Relaxed structures from a DFT study of B on Al's site next to Zr on Al's site in AlN (P63mc)

They can include metastable forms, forms that only their symmetry keeps from distorting, and reference structures, such as a clean host or a free molecule. Many lattices were held, and may come from another functional. Learned potentials proposed many of the starting structures, and made any amorphous part.

A supercell with the defect (78 Al, 1 B, 80 N and 1 Zr atoms, charge -1, net moment 2 μB), relaxed in HSE06:
160
Lattice="-12.4285 0 0 6.2142 -5.3817 9.9579 -1.5536 13.4542 0" pbc="T T T"
Al -12.475 1.803 0.024
Al -6.228 1.797 0.005
Al -10.883 4.472 0.007
Al -9.308 7.148 0.008
Al -12.433 7.181 0.008
Al -4.646 9.873 0.005
Al -6.192 12.556 0.006
Al -3.126 12.589 0.026
B -12.918 12.843 0.024
N -11.268 -0.665 1.466
N -7.584 -0.796 1.847
N -10.866 9.649 1.843
N -4.632 -0.898 1.902
N -1.601 -0.893 1.918
N -9.339 1.778 1.885
N -6.21 1.825 1.905
N -3.125 1.806 1.899
N -0.039 1.844 1.915
N -10.882 4.483 1.905
N -7.77 4.465 1.898
N -4.662 4.498 1.89
N -1.574 4.495 1.895
N -9.299 7.132 1.903
N -6.213 7.169 1.898
N -3.107 7.192 1.892
N -0.022 7.152 1.907
N -7.765 9.861 1.902
N -4.661 9.865 1.906
N -1.547 9.886 1.885
Zr -11.067 11.77 2.097
Al -10.912 0.91 2.49
Al -7.76 0.913 2.511
Al -4.673 0.896 2.485
Al -1.574 0.907 2.495
Al -9.329 3.576 2.482
Al -6.206 3.599 2.494
Al -3.119 3.594 2.49
Al -0.02 3.613 2.498
Al -10.877 6.281 2.487
Al -7.757 6.256 2.49
Al -4.653 6.287 2.481
Al -1.569 6.28 2.492
Al -9.308 8.927 2.495
Al -6.214 8.964 2.49
Al -3.1 8.982 2.487
Al -0.005 8.954 2.51
Al -7.736 11.666 2.499
Al -4.668 11.656 2.511
Al -1.57 11.685 2.493
N -6.196 -1.798 4.397
N -3.115 -1.8 4.41
N -0.031 -1.781 4.397
N -7.764 0.911 4.407
N -4.666 0.896 4.39
N -1.568 0.902 4.396
N 1.526 0.922 4.395
N -9.32 3.587 4.388
N -6.207 3.599 4.402
N -3.114 3.592 4.394
N -0.009 3.599 4.396
N -7.758 6.271 4.392
N -4.649 6.279 4.377
N -1.561 6.28 4.396
N 1.555 6.276 4.391
N -9.311 8.948 4.392
N -6.214 8.962 4.392
N -3.108 8.971 4.393
N -0.008 8.959 4.403
N -9.272 -1.823 4.483
Al 1.594 -0.919 4.899
Al -7.767 -0.906 4.972
Al -4.663 -0.896 4.989
Al -1.566 -0.893 4.992
Al -9.331 1.788 4.978
Al -6.213 1.799 4.983
Al -3.118 1.796 4.979
Al -0.016 1.801 4.987
Al -7.767 4.485 4.984
Al -4.657 4.5 4.999
Al -1.559 4.489 4.981
Al 1.553 4.482 4.977
Al -9.315 7.168 4.977
Al -6.197 7.165 4.975
Al -3.111 7.176 4.997
Al 0 7.173 4.98
Al -7.773 9.864 4.977
Al -4.666 9.861 4.987
Al -1.55 9.878 4.975
Al 1.562 9.868 4.97
N -6.219 -3.596 6.882
N -3.128 -3.605 6.895
N -0.003 -3.588 6.874
N 3.103 -3.607 6.89
N -7.751 -0.887 6.892
N -4.662 -0.898 6.89
N -1.57 -0.904 6.893
N 1.544 -0.889 6.856
N -6.209 1.8 6.881
N -3.111 1.785 6.876
N -0.011 1.795 6.887
N 3.108 1.805 6.883
N -7.763 4.506 6.892
N -4.651 4.493 6.901
N -1.547 4.479 6.874
N 1.558 4.484 6.879
N -9.311 7.174 6.879
N -6.181 7.156 6.864
N -3.107 7.168 6.899
N 0.009 7.17 6.877
Al 3.102 -1.791 7.42
Al -6.217 -1.797 7.467
Al -3.119 -1.809 7.476
Al 0.005 -1.789 7.453
Al -7.765 0.901 7.465
Al -4.663 0.896 7.475
Al -1.559 0.889 7.473
Al 1.552 0.894 7.453
Al -6.208 3.593 7.463
Al -3.095 3.579 7.464
Al 0.004 3.587 7.472
Al 3.116 3.6 7.471
Al -7.737 6.313 7.456
Al -1.541 6.272 7.463
Al 1.563 6.28 7.464
Al -6.236 8.927 7.455
Al -3.108 8.969 7.462
Al -0.005 8.966 7.467
Al 3.097 8.97 7.472
Al -4.654 6.279 7.589
N -1.561 -4.479 9.348
N 3.098 -1.785 9.347
N -3.058 3.535 9.349
N -6.216 3.588 9.348
N -1.49 6.261 9.348
N -4.765 -4.636 9.363
N 1.539 -4.487 9.373
N 4.631 -4.47 9.378
N -3.138 -1.85 9.377
N -6.219 -1.803 9.371
N 0 -1.795 9.359
N -4.662 0.889 9.377
N -1.549 0.865 9.371
N 1.565 0.913 9.361
N 4.661 0.906 9.366
N 0.021 3.582 9.372
N 3.146 3.64 9.371
N 1.582 6.281 9.364
N -7.679 6.443 9.363
N -4.555 6.217 9.477
Al 1.552 -0.888 9.943
Al 4.647 -0.891 9.947
Al 3.12 1.823 9.949
Al -4.62 4.418 9.924
Al -3.032 7.177 9.925
Al -3.148 -3.674 9.955
Al 3.081 -3.569 9.953
Al -1.566 -0.934 9.954
Al 0.002 1.785 9.953
Al -1.542 4.477 9.956
Al 4.719 4.559 9.955

A supercell with the defect (78 Al, 1 B, 80 N and 1 Zr atoms, charge -1), relaxed in HSE06:
160
Lattice="-12.4285 0 0 6.2142 -5.3817 9.9579 -1.5536 13.4542 0" pbc="T T T"
Al -9.372 1.695 0.002
Al -12.464 1.787 0.019
Al -10.884 4.464 0.007
Al -9.313 7.147 0.005
Al -12.432 7.178 0.002
Al -4.641 9.879 0.005
Al -1.489 9.957 0.003
Al -6.186 12.56 0.004
Al -3.104 12.589 0.024
N -11.159 -0.72 1.349
N -4.632 -0.893 1.901
N -1.565 -0.886 1.919
N -7.643 -0.796 1.869
N -9.351 1.749 1.901
N -6.2 1.827 1.895
N -3.118 1.806 1.897
N -0.027 1.813 1.914
N -10.883 4.472 1.905
N -7.776 4.459 1.892
N -4.658 4.501 1.882
N -1.566 4.484 1.893
N -9.312 7.14 1.9
N -0.017 7.144 1.901
N -6.215 7.173 1.892
N -3.1 7.199 1.887
N -10.897 9.702 1.862
N -7.774 9.869 1.9
N -4.657 9.873 1.904
N -1.527 9.913 1.901
Zr -11.051 11.75 2.246
Al -10.931 0.833 2.507
Al -7.744 0.947 2.503
Al -4.663 0.902 2.485
Al -1.57 0.906 2.502
Al -9.335 3.559 2.483
Al -6.203 3.605 2.485
Al -3.116 3.594 2.486
Al -0.014 3.591 2.5
Al -10.878 6.266 2.488
Al -7.761 6.256 2.478
Al -4.65 6.292 2.472
Al -1.569 6.271 2.487
Al -9.314 8.932 2.488
Al -0.03 8.924 2.506
Al -6.212 8.97 2.482
Al -3.089 8.997 2.485
Al -7.737 11.672 2.493
Al -4.648 11.665 2.508
Al -1.5 11.743 2.525
N -6.189 -1.792 4.387
N -3.122 -1.795 4.404
N -0.083 -1.818 4.447
N -7.765 0.909 4.402
N -4.665 0.9 4.39
N -1.567 0.902 4.405
N 1.534 0.97 4.43
N -9.314 3.595 4.386
N -6.207 3.596 4.391
N -3.113 3.592 4.391
N -0.014 3.603 4.398
N -7.757 6.271 4.379
N -4.65 6.275 4.367
N -1.56 6.28 4.391
N 1.552 6.272 4.389
N -9.311 8.941 4.379
N -6.214 8.967 4.382
N -3.113 8.96 4.388
N -0.007 8.961 4.401
N -9.225 -1.847 4.476
Al 1.58 -0.922 4.771
Al -7.742 -0.905 4.993
Al -4.659 -0.894 4.987
Al -1.578 -0.897 5.01
Al -9.329 1.804 4.991
Al -6.212 1.801 4.983
Al -3.115 1.798 4.984
Al -0.015 1.809 5.001
Al -7.764 4.486 4.975
Al -4.658 4.496 4.99
Al -1.561 4.49 4.984
Al 1.553 4.477 4.978
Al -9.315 7.162 4.966
Al -6.197 7.167 4.957
Al -3.113 7.173 4.988
Al -0.001 7.17 4.983
Al 1.574 9.846 4.991
Al -7.775 9.866 4.963
Al -4.662 9.865 4.977
Al -1.567 9.864 4.992
N 1.549 -0.891 6.823
N -6.182 7.158 6.841
N -6.223 -3.592 6.864
N -3.123 -3.602 6.883
N -0.003 -3.601 6.889
N 3.103 -3.609 6.892
N -7.75 -0.886 6.896
N -4.664 -0.9 6.889
N -1.58 -0.898 6.909
N -6.209 1.799 6.881
N -3.114 1.79 6.882
N -0.018 1.8 6.9
N 3.118 1.811 6.894
N -7.76 4.503 6.881
N -4.654 4.488 6.889
N -1.551 4.483 6.882
N 1.559 4.484 6.882
N -9.314 7.176 6.864
N -3.105 7.17 6.888
N 0.009 7.167 6.88
Al 0.013 -1.784 7.426
Al 3.091 -1.785 7.411
Al 1.554 0.885 7.43
Al -7.739 6.311 7.429
Al -6.234 8.934 7.425
Al -6.217 -1.802 7.47
Al -3.12 -1.812 7.481
Al -7.763 0.902 7.471
Al -4.663 0.894 7.474
Al -1.562 0.892 7.48
Al -6.21 3.594 7.462
Al -3.101 3.583 7.469
Al 0.005 3.59 7.476
Al 3.121 3.604 7.476
Al -1.546 6.276 7.469
Al 1.567 6.281 7.464
Al -3.112 8.966 7.464
Al -0.004 8.964 7.472
Al 3.101 8.968 7.469
Al -4.653 6.278 7.56
N -4.76 -4.627 9.319
N 0.002 -1.793 9.347
N 3.1 -1.785 9.341
N -7.681 6.438 9.322
N -1.563 -4.484 9.355
N 1.545 -4.485 9.373
N 4.636 -4.471 9.371
N -3.139 -1.86 9.384
N -6.218 -1.812 9.372
N -4.663 0.882 9.376
N -1.553 0.868 9.378
N 1.568 0.915 9.351
N 4.664 0.902 9.369
N -3.07 3.541 9.362
N -6.213 3.589 9.352
N 0.02 3.59 9.377
N 3.154 3.648 9.378
N -4.549 6.214 9.431
N -1.496 6.271 9.361
N 1.589 6.288 9.366
Al -0.01 -3.581 9.947
Al 3.089 -3.569 9.949
Al -1.565 -0.937 9.945
Al 1.553 -0.885 9.931
Al 4.649 -0.898 9.944
Al 0.005 1.786 9.945
Al 3.122 1.825 9.943
Al -4.63 4.442 9.913
Al -3.056 7.172 9.92
B -6.659 7.441 9.899
Al -1.545 4.482 9.954
